| crystal | symmetry | case | functional | remark | result |
|---|---|---|---|---|---|
| HfO2 | #29 | Si_Hf–H_i complex, charge 0, spin 1/2, about C1 symmetry, nucleus: O with 1 Si at 1.64 Å and 2 Hf at 2.12 to 2.23 Å, 1.64 Å from the atom with the most spin | r2SCAN on HSE06 geometries | this charge is never the stable one; the electron may be partly the host's own; in a test radical the isotropic part was over 25% off the all-electron value | ¹⁷O A_iso -26.8 MHz; uniaxial hyperfine constant b of the oxygen-17 nucleus (A∥ = a + 2b) -5.59 MHz |
| HfSiO4 | #141 | F_O–P_Si complex, charge +1, spin 1/2, about Cs symmetry, nucleus: O with 1 Si at 1.65 Å and 2 Hf at 2.16 to 2.24 Å, 2.57 Å from the atom with the most spin | DD-PBE0 on HSE06 geometries | this charge is never the stable one | ¹⁷O A_iso -35.7 MHz; uniaxial hyperfine constant b of the oxygen-17 nucleus (A∥ = a + 2b) -10.2 MHz; ¹⁷O quadrupolar coupling constant CQ 3.16 MHz; net unpaired spin inside the atomic Voronoi polyhedron 0.067 electrons |
| alpha-Al2O3 | #167 | F_O–La_Al complex, charge 0, spin 1/2, about C1 symmetry, nucleus: O with 4 Al at 1.87 to 2.01 Å, 1.9 Å from the atom with the most spin | hybrid DFT (HSE06) | this charge is never the stable one | ¹⁷O A_iso -65.2 MHz; uniaxial hyperfine constant b of the oxygen-17 nucleus (A∥ = a + 2b) -5.06 MHz; ¹⁷O quadrupolar coupling constant CQ 1.71 MHz; quadrupole asymmetry parameter 0.36; net unpaired spin inside the atomic Voronoi polyhedron 0.052 electrons; s contribution to the site's PAW-sphere spin magnetisation 0.007 electrons |
| rock salt MgO | - | Ti_Mg–V_O complex, charge 0, spin 1, about C4v symmetry, nucleus: O with 6 Mg at 2.09 to 2.12 Å, 3.59 Å from the atom with the most spin, mean of 4 alike | DD-PBE0 on HSE06 geometries | - | ¹⁷O A_iso -2.21 MHz; uniaxial hyperfine constant b of the oxygen-17 nucleus (A∥ = a + 2b) -0.69 MHz; ¹⁷O quadrupolar coupling constant CQ -0.02 MHz; net unpaired spin inside the atomic Voronoi polyhedron 0.007 electrons |
| monoclinic ZrO2 | P21/c | Os on Zr's site, charge +1, spin 3/2, about C1 symmetry, nucleus: O with 1 Os at 2.03 Å and 3 Zr at 2.19 to 2.35 Å, 2.03 Å from the atom with the most spin | r2SCAN on HSE06 geometries | in a test radical the isotropic part was over 25% off the all-electron value | ¹⁷O A_iso -6.40 MHz; uniaxial hyperfine constant b of the oxygen-17 nucleus (A∥ = a + 2b) 2.85 MHz |
| β-Ga2O3 | C2/m | S on O's site, charge +3, spin 1/2, on the O site with 3 Ga at a mean 1.91 Å, about C1 symmetry, nucleus: O with 3 Ga at 1.80 to 1.95 Å, 2.96 Å from the atom with the most spin | r2SCAN on HSE06 geometries | this charge is never the stable one; in a test radical the isotropic part was over 25% off the all-electron value | ¹⁷O A_iso -8.41 MHz; uniaxial hyperfine constant b of the oxygen-17 nucleus (A∥ = a + 2b) -7.34 MHz |
| HfZrO4 | #7 | W_Hf–V_Zr complex, polar orthorhombic phase, Hf and Zr in alternate (001) planes, charge -3, spin 1/2, about C1 symmetry, nucleus: O with 1 W at 2.09 Å, 2 Zr at 2.14 to 2.38 Å and 1 Hf at 2.23 Å, 2.09 Å from the atom with the most spin | hybrid DFT (HSE06) | - | ¹⁷O A_iso 0.11 MHz; uniaxial hyperfine constant b of the oxygen-17 nucleus (A∥ = a + 2b) -5.08 MHz; ¹⁷O quadrupolar coupling constant CQ -1.73 MHz; quadrupole asymmetry parameter 0.59; net unpaired spin inside the atomic Voronoi polyhedron 0.043 electrons; Np↑ − Np↓ in the atom's PAW sphere 0.013 electrons |
| alpha-quartz SiO2 | - | Al_Si–S_O complex, charge +2, spin 1/2, about C1 symmetry, nucleus: O with 1 S at 1.58 Å and 1 Si at 1.74 Å, 1.58 Å from the atom with the most spin | hybrid DFT (HSE06) | - | ¹⁷O A_iso -20.8 MHz; uniaxial hyperfine constant b of the oxygen-17 nucleus (A∥ = a + 2b) -30.2 MHz; ¹⁷O quadrupolar coupling constant CQ -9.82 MHz; quadrupole asymmetry parameter 0.17; net unpaired spin inside the atomic Voronoi polyhedron 0.165 electrons; s contribution to the site's PAW-sphere spin magnetisation 0.004 electrons |